Relaxed structures from a DFT study of Si on P's site at the Ga core of the 90° Shockley partial in GaP (F-43m)

They can include metastable forms and reference structures, such as a clean host or a free molecule. Learned potentials proposed many of the starting structures, and made any amorphous part.

The defect in the dipole's cell (Ga288P287Si, charge +2, net moment 1 μB), relaxed in r2SCAN:
576
Lattice="18.8726 -18.9398 0.0166 21.1277 18.9398 -0.0294 0 0 15.4207" pbc="T T T"
Ga 23.961 -12.208 0.007
P 10.56 -9.878 0.012
P 17.277 -9.856 0.008
P 23.929 -9.855 0.007
Ga 19.507 -9.072 0.008
Ga 26.138 -9.067 0.004
P 19.538 -6.708 0.014
P 26.156 -6.715 0.01
Ga 28.372 -5.954 0.027
Ga 15.082 -5.896 0.014
Ga 21.768 -5.92 0.011
P 21.885 -3.554 0.012
P 28.435 -3.589 0.02
P 15.184 -3.526 0.03
Ga 17.463 -2.756 0.023
Ga 24.116 -2.757 0.002
P 3.334 -0.412 -0.002
P 17.764 -0.402 0.049
Ga 20.02 0.401 0.013
P 34.091 2.711 -0.003
P 20.323 2.754 0.011
P 13.82 2.892 0.007
Ga 16.014 3.619 0.013
Ga 22.57 3.555 0.002
P 22.679 5.914 0.002
P 29.433 5.851 0.029
P 16.076 5.958 0.016
Ga 18.285 6.726 0.005
Ga 24.921 6.69 0.003
Ga 31.68 6.67 -0.007
P 11.67 9.075 -0.005
P 18.297 9.077 0.006
P 24.953 9.057 -0.005
Ga 13.882 9.83 0.032
Ga 27.19 9.84 0.003
Ga 20.507 9.865 -0.006
P 20.463 12.226 -0.015
P 27.161 12.212 -0.018
Ga 16.052 12.952 -0.006
Ga 22.677 13.01 -0.023
Ga 29.418 3.464 0.086
P 13.853 12.173 0.072
Ga 30.659 -2.889 0.225
Ga 13.347 0.604 0.245
P 31.267 -0.597 0.746
Ga 11.114 0.639 1.276
P 33.335 -0.598 1.634
P 11.704 -3.418 1.847
P 10.582 2.897 1.804
P 16.34 -16.172 1.924
Ga 18.558 -15.372 1.925
P 18.438 -13.015 1.929
P 25.066 -13.013 1.923
Ga 13.917 -12.259 1.934
Ga 20.654 -12.227 1.928
P 13.908 -9.871 1.931
P 20.616 -9.867 1.931
P 27.223 -9.856 1.928
Ga 9.437 -9.062 1.941
Ga 16.151 -9.071 1.938
Ga 22.83 -9.076 1.933
Ga 29.44 -9.124 1.936
P 29.43 -6.794 1.941
P 9.44 -6.671 1.926
P 16.185 -6.695 1.948
P 22.855 -6.718 1.935
Ga 18.433 -5.917 1.943
Ga 25.069 -5.936 1.934
Ga 11.687 -5.819 1.888
P 4.798 -3.569 1.921
P 25.159 -3.576 1.929
Ga 33.752 -2.919 1.93
Ga 7.027 -2.771 1.935
Ga 20.804 -2.755 1.936
Ga 27.374 -2.823 1.941
Ga 14.05 -2.711 1.944
P 27.699 -0.465 1.87
P 21.117 -0.401 1.923
Ga 4.426 0.398 1.932
Ga 23.39 0.401 1.866
Ga 37.776 0.411 1.875
P 4.107 2.755 1.908
P 17.023 2.762 1.949
P 23.689 2.751 1.918
Ga 32.845 3.427 1.926
Ga 25.974 3.512 1.921
Ga 6.289 3.575 1.896
Ga 19.249 3.554 1.941
Ga 12.733 3.736 1.883
P 32.798 5.828 1.914
P 19.355 5.914 1.935
P 26.05 5.883 1.924
P 12.776 6.046 1.929
Ga 8.377 6.749 1.894
Ga 14.996 6.747 1.939
Ga 21.578 6.707 1.929
P 28.33 9.042 1.931
P 21.607 9.07 1.924
Ga 17.198 9.858 1.935
Ga 23.833 9.853 1.92
P 17.154 12.208 1.931
P 23.798 12.218 1.908
Ga 19.352 13.006 1.916
Ga 26.025 13.004 1.908
P 19.241 15.365 1.898
Ga 21.435 16.166 1.89
P 21.141 18.53 1.877
Ga 31.627 -6.046 2.043
P 18.551 -3.55 1.953
P 6.697 -0.405 1.976
Ga 16.745 0.405 2.006
Ga 28.309 6.653 1.96
P 14.993 9.082 1.955
P 14.49 -0.37 2.052
P 30.493 2.648 2.065
P 31.586 -3.71 2.175
Ga 29.856 0.362 2.375
Si 10.478 -0.307 3.461
P 36.614 -0.412 3.744
Ga 26.59 0.379 3.749
Ga 34.311 0.387 3.706
P 19.673 -16.178 3.85
Ga 21.876 -15.381 3.849
P 12.801 -6.642 3.836
P 8.25 -3.517 3.844
Ga 3.639 -2.786 3.846
Ga 10.522 -2.678 3.791
P 3.331 -0.423 3.831
P 24.378 -0.413 3.828
Ga 1.096 0.402 3.823
Ga 7.927 0.475 3.806
P 34.062 2.734 3.831
P 7.399 2.795 3.818
P 13.724 2.868 3.838
Ga 22.582 3.548 3.849
Ga 36.312 3.55 3.815
Ga 9.543 3.668 3.763
P 9.491 6.001 3.815
Ga 24.927 6.69 3.849
Ga 31.68 6.66 3.85
P 24.959 9.059 3.845
P 20.459 12.216 3.844
P 27.178 12.225 3.834
Ga 22.672 13.002 3.836
P 22.557 15.363 3.82
Ga 18.131 16.172 3.818
P 15.075 -13.026 3.856
P 21.759 -13.026 3.854
Ga 17.308 -12.23 3.854
Ga 23.961 -12.235 3.85
P 10.557 -9.885 3.866
P 17.278 -9.865 3.859
P 23.915 -9.885 3.857
Ga 19.508 -9.079 3.859
Ga 26.117 -9.105 3.855
Ga 12.787 -9.039 3.851
P 26.115 -6.768 3.862
P 19.541 -6.716 3.864
Ga 28.334 -6.083 3.868
Ga 8.284 -5.89 3.856
Ga 15.066 -5.88 3.873
Ga 21.767 -5.923 3.861
P 28.325 -3.765 3.855
P 21.881 -3.561 3.86
P 34.845 -3.614 3.874
P 15.15 -3.504 3.889
Ga 24.107 -2.77 3.853
Ga 17.447 -2.747 3.878
P 17.78 -0.395 3.936
Ga 20.053 0.4 3.878
Ga 13.436 0.545 3.939
P 27.071 2.707 3.873
P 20.336 2.754 3.862
Ga 15.971 3.582 3.868
P 29.426 5.845 3.915
P 16.05 5.935 3.871
P 22.686 5.911 3.852
Ga 18.268 6.707 3.862
Ga 11.687 6.778 3.859
P 11.67 9.104 3.864
P 18.289 9.062 3.859
Ga 13.894 9.822 3.891
Ga 27.196 9.849 3.852
Ga 20.5 9.856 3.853
P 13.871 12.154 3.929
Ga 16.054 12.97 3.865
Ga 29.401 3.459 3.983
Ga 30.441 -2.918 4.104
P 29.871 -0.613 4.647
P 27.795 -0.607 5.516
Ga 10.569 0.66 5.592
P 11.698 -3.44 5.743
P 33.426 -0.464 5.681
P 6.706 -0.387 5.687
Ga 4.443 0.398 5.718
Ga 37.742 0.402 5.685
P 4.119 2.756 5.748
Ga 6.3 3.579 5.746
Ga 8.383 6.75 5.746
Ga 21.437 16.172 5.745
P 21.137 18.536 5.707
P 16.319 -16.177 5.774
Ga 18.545 -15.38 5.774
P 18.429 -13.021 5.783
P 25.071 -13.009 5.774
Ga 13.95 -12.22 5.784
Ga 20.648 -12.234 5.781
P 20.609 -9.873 5.788
P 27.226 -9.851 5.782
P 13.924 -9.845 5.776
Ga 9.436 -9.066 5.797
Ga 16.165 -9.063 5.785
Ga 22.823 -9.085 5.783
Ga 29.438 -9.101 5.811
P 29.43 -6.769 5.816
P 9.436 -6.675 5.786
P 16.197 -6.695 5.786
P 22.843 -6.729 5.79
Ga 25.057 -5.961 5.789
Ga 18.443 -5.918 5.79
Ga 11.684 -5.837 5.774
P 4.806 -3.568 5.771
P 18.562 -3.555 5.791
P 25.126 -3.609 5.789
Ga 27.336 -2.913 5.766
Ga 7.031 -2.754 5.753
Ga 20.812 -2.759 5.789
Ga 33.735 -2.828 5.786
Ga 14.016 -2.687 5.816
P 21.125 -0.405 5.797
Ga 16.631 0.42 5.842
Ga 23.365 0.411 5.774
P 17.012 2.766 5.799
P 23.672 2.76 5.784
P 10.577 2.955 5.756
Ga 19.25 3.549 5.786
Ga 25.941 3.539 5.776
Ga 32.928 3.536 5.798
Ga 12.786 3.69 5.807
P 19.356 5.913 5.788
P 26.039 5.902 5.785
P 32.847 5.901 5.775
P 12.775 6.013 5.788
Ga 14.993 6.738 5.807
Ga 21.581 6.703 5.78
Ga 28.294 6.678 5.818
P 14.991 9.075 5.818
P 21.611 9.067 5.779
P 28.324 9.057 5.788
Ga 17.2 9.847 5.788
Ga 23.838 9.85 5.774
P 17.161 12.195 5.783
P 23.803 12.217 5.763
Ga 19.354 13.012 5.769
Ga 26.03 13.004 5.76
P 19.241 15.374 5.75
Ga 31.637 -6.034 5.869
P 30.69 2.699 5.923
P 31.605 -3.695 5.95
P 14.274 -0.311 5.957
Ga 31.287 0.406 6.226
P 9.843 -0.401 7.522
Ga 10.428 -2.732 7.631
P 24.529 -0.41 7.639
P 36.752 -0.421 7.643
Ga 26.839 0.384 7.586
Ga 34.543 0.372 7.562
P 19.674 -16.179 7.697
Ga 21.879 -15.383 7.691
P 15.079 -13.015 7.714
P 21.767 -13.023 7.703
Ga 17.311 -12.222 7.713
Ga 23.963 -12.208 7.693
P 10.559 -9.878 7.726
P 17.277 -9.856 7.716
P 23.93 -9.855 7.707
Ga 12.797 -9.059 7.708
Ga 19.507 -9.072 7.715
Ga 26.138 -9.065 7.707
P 12.826 -6.675 7.686
P 19.538 -6.708 7.721
P 26.156 -6.713 7.718
Ga 28.372 -5.954 7.737
Ga 8.267 -5.909 7.713
Ga 15.083 -5.899 7.712
Ga 21.768 -5.92 7.718
P 21.885 -3.554 7.719
P 28.435 -3.589 7.731
P 34.837 -3.639 7.701
P 8.188 -3.539 7.702
P 15.188 -3.528 7.702
Ga 3.667 -2.767 7.702
Ga 17.468 -2.757 7.716
Ga 24.116 -2.757 7.71
P 3.393 -0.4 7.677
P 17.777 -0.402 7.724
Ga 1.11 0.4 7.669
Ga 7.631 0.42 7.676
Ga 20.03 0.403 7.704
P 27.108 2.727 7.678
P 34.091 2.712 7.707
P 7.367 2.784 7.68
P 20.327 2.756 7.717
P 13.837 2.913 7.737
Ga 16.029 3.631 7.737
Ga 22.573 3.557 7.71
Ga 36.318 3.563 7.687
Ga 9.501 3.695 7.692
P 22.681 5.917 7.712
P 29.432 5.851 7.741
P 9.471 6.017 7.683
P 16.085 5.969 7.732
Ga 18.293 6.733 7.72
Ga 24.923 6.693 7.713
Ga 31.68 6.671 7.706
Ga 11.684 6.758 7.716
P 11.673 9.084 7.714
P 18.303 9.084 7.718
P 24.955 9.06 7.706
Ga 13.886 9.835 7.748
Ga 27.192 9.845 7.714
Ga 20.513 9.871 7.707
P 20.47 12.232 7.698
P 27.166 12.218 7.695
Ga 16.054 12.955 7.706
Ga 22.685 13.017 7.691
P 22.577 15.381 7.675
Ga 18.13 16.152 7.681
Ga 29.417 3.464 7.797
P 13.854 12.177 7.785
Ga 30.658 -2.889 7.936
Ga 13.389 0.624 8.004
P 31.265 -0.597 8.457
Ga 11.181 0.639 9.102
P 33.334 -0.597 9.344
P 11.766 -3.443 9.526
P 16.343 -16.17 9.63
Ga 18.561 -15.371 9.628
P 18.439 -13.013 9.635
P 25.054 -12.984 9.622
Ga 13.918 -12.258 9.643
Ga 20.655 -12.226 9.631
P 13.909 -9.87 9.64
P 20.616 -9.866 9.639
P 27.218 -9.838 9.637
Ga 16.153 -9.069 9.645
Ga 22.83 -9.076 9.637
P 9.45 -6.654 9.638
P 22.853 -6.717 9.643
Ga 18.434 -5.915 9.649
Ga 25.067 -5.934 9.642
Ga 11.707 -5.839 9.595
P 25.156 -3.574 9.639
P 4.827 -3.547 9.639
Ga 33.752 -2.918 9.641
Ga 20.803 -2.754 9.642
Ga 14.112 -2.711 9.633
P 27.697 -0.463 9.581
P 21.117 -0.399 9.625
Ga 4.445 0.406 9.633
Ga 23.39 0.402 9.573
Ga 37.783 0.412 9.576
P 4.091 2.759 9.613
P 23.691 2.753 9.627
P 10.579 2.876 9.571
Ga 32.846 3.427 9.637
Ga 25.975 3.515 9.631
Ga 6.253 3.612 9.579
Ga 12.742 3.716 9.633
P 32.799 5.828 9.625
P 19.364 5.919 9.647
P 26.053 5.887 9.634
Ga 21.585 6.714 9.642
Ga 8.367 6.773 9.602
P 21.616 9.077 9.636
P 28.334 9.05 9.642
Ga 17.198 9.857 9.647
Ga 23.842 9.864 9.632
P 17.155 12.208 9.642
P 23.812 12.231 9.621
Ga 19.353 13.007 9.626
Ga 26.041 13.024 9.622
P 19.243 15.366 9.608
Ga 21.437 16.169 9.598
P 21.152 18.534 9.567
Ga 9.44 -9.052 9.655
Ga 29.439 -9.117 9.652
P 29.43 -6.789 9.654
P 16.185 -6.692 9.651
P 18.55 -3.547 9.655
Ga 27.372 -2.822 9.651
Ga 7.059 -2.729 9.657
P 6.743 -0.36 9.7
P 14.603 -0.386 9.732
Ga 16.812 0.406 9.695
P 17.046 2.765 9.66
Ga 19.264 3.56 9.653
P 12.777 6.032 9.653
Ga 14.996 6.742 9.658
Ga 28.311 6.659 9.672
P 14.993 9.079 9.669
Ga 31.627 -6.044 9.756
P 30.494 2.648 9.776
P 31.586 -3.708 9.886
Ga 29.854 0.363 10.086
P 11.246 -0.356 11.283
P 36.619 -0.411 11.448
Ga 34.314 0.387 11.414
Ga 10.713 -2.681 11.495
P 3.319 -0.417 11.521
P 24.372 -0.411 11.54
Ga 1.085 0.403 11.521
Ga 26.586 0.38 11.461
P 34.065 2.735 11.54
P 13.746 2.783 11.545
P 7.322 2.901 11.534
Ga 36.315 3.551 11.524
Ga 9.507 3.705 11.492
P 9.473 6.029 11.52
P 27.215 12.269 11.546
Ga 22.673 13.004 11.545
P 22.558 15.365 11.529
Ga 18.13 16.172 11.526
P 19.664 -16.177 11.558
Ga 21.862 -15.373 11.557
P 15.077 -13.025 11.565
P 21.752 -13.02 11.562
Ga 17.31 -12.228 11.563
Ga 23.951 -12.226 11.56
P 10.561 -9.882 11.577
P 17.278 -9.861 11.569
P 23.911 -9.877 11.567
Ga 19.509 -9.077 11.569
Ga 26.111 -9.095 11.566
Ga 12.793 -9.041 11.564
P 26.111 -6.76 11.572
P 19.539 -6.712 11.574
P 12.811 -6.645 11.551
Ga 28.331 -6.079 11.579
Ga 15.075 -5.881 11.584
Ga 21.766 -5.923 11.571
Ga 8.332 -5.818 11.569
P 28.323 -3.762 11.566
P 21.876 -3.559 11.571
P 34.845 -3.614 11.583
P 15.168 -3.506 11.601
P 8.344 -3.399 11.559
Ga 3.639 -2.781 11.554
Ga 24.103 -2.769 11.564
Ga 17.461 -2.743 11.589
P 17.807 -0.393 11.648
Ga 13.502 0.416 11.641
Ga 20.069 0.402 11.59
P 27.07 2.708 11.584
P 20.347 2.757 11.574
Ga 15.964 3.559 11.579
Ga 22.59 3.553 11.561
P 29.427 5.847 11.625
P 16.05 5.917 11.583
P 22.696 5.919 11.563
Ga 18.266 6.701 11.573
Ga 24.937 6.703 11.56
Ga 31.681 6.662 11.56
Ga 11.681 6.774 11.575
P 11.668 9.102 11.577
P 18.289 9.057 11.57
P 24.975 9.078 11.556
Ga 13.891 9.82 11.603
Ga 20.5 9.855 11.563
Ga 27.216 9.879 11.562
P 13.871 12.153 11.64
P 20.46 12.216 11.553
Ga 16.053 12.97 11.575
Ga 7.65 0.596 11.673
Ga 29.401 3.46 11.694
Ga 30.439 -2.917 11.815
P 29.87 -0.612 12.359
Ga 10.066 0.628 13.001
P 27.793 -0.606 13.227
P 33.429 -0.464 13.39
Ga 37.739 0.402 13.393
P 10.53 2.881 13.414
P 21.131 18.536 13.413
P 16.318 -16.177 13.485
Ga 18.543 -15.379 13.488
P 18.429 -13.019 13.495
P 25.052 -12.983 13.497
Ga 13.953 -12.219 13.495
Ga 20.647 -12.232 13.495
P 20.608 -9.872 13.5
P 13.926 -9.844 13.49
P 27.22 -9.839 13.492
Ga 9.439 -9.058 13.503
Ga 16.166 -9.06 13.499
Ga 22.822 -9.085 13.499
Ga 29.435 -9.098 13.519
P 29.429 -6.766 13.526
P 9.447 -6.661 13.497
P 16.196 -6.69 13.504
P 22.841 -6.728 13.502
Ga 25.055 -5.96 13.503
Ga 18.442 -5.915 13.505
Ga 11.699 -5.839 13.494
P 4.804 -3.57 13.475
P 18.558 -3.551 13.512
P 25.124 -3.608 13.5
P 11.745 -3.44 13.494
Ga 27.334 -2.912 13.477
Ga 7.03 -2.752 13.464
Ga 20.81 -2.758 13.505
Ga 33.735 -2.827 13.496
Ga 14.064 -2.685 13.547
P 6.545 -0.409 13.476
P 21.121 -0.403 13.521
Ga 4.326 0.407 13.458
Ga 23.362 0.411 13.49
P 4.083 2.767 13.467
P 17.023 2.759 13.51
P 23.673 2.761 13.498
Ga 19.254 3.548 13.497
Ga 25.942 3.541 13.487
Ga 32.93 3.535 13.507
Ga 6.253 3.614 13.492
Ga 12.752 3.612 13.479
P 19.358 5.911 13.498
P 26.042 5.906 13.495
P 32.85 5.9 13.484
P 12.758 5.957 13.487
Ga 14.973 6.712 13.51
Ga 21.582 6.703 13.49
Ga 28.297 6.682 13.527
Ga 8.369 6.766 13.456
P 14.982 9.056 13.526
P 21.612 9.067 13.488
P 28.329 9.064 13.497
Ga 17.191 9.836 13.497
Ga 23.839 9.85 13.483
P 17.156 12.187 13.492
P 23.803 12.217 13.471
Ga 19.348 13.007 13.478
Ga 26.03 13.005 13.468
P 19.235 15.37 13.458
Ga 21.43 16.171 13.452
Ga 31.636 -6.033 13.579
Ga 16.662 0.41 13.565
P 30.692 2.699 13.633
P 31.605 -3.694 13.66
P 14.355 -0.326 13.682
Ga 31.289 0.407 13.935
P 9.763 -0.393 15.089
Ga 10.404 -2.702 15.339
Ga 26.84 0.384 15.298
Ga 34.544 0.371 15.273
Ga 9.481 3.684 15.346
P 19.665 -16.179 15.415
Ga 21.869 -15.379 15.421
P 15.08 -13.016 15.426
P 21.763 -13.02 15.422
Ga 17.311 -12.222 15.426
Ga 12.797 -9.056 15.422
P 12.825 -6.672 15.411
Ga 8.262 -5.917 15.423
P 8.179 -3.551 15.406
P 34.836 -3.641 15.41
Ga 3.651 -2.777 15.407
P 24.529 -0.411 15.352
P 36.754 -0.421 15.355
Ga 1.072 0.398 15.394
Ga 7.579 0.393 15.404
P 27.109 2.727 15.388
P 7.35 2.768 15.385
Ga 36.318 3.562 15.399
P 9.463 6.009 15.375
Ga 11.677 6.745 15.406
P 22.564 15.373 15.381
Ga 18.129 16.151 15.391
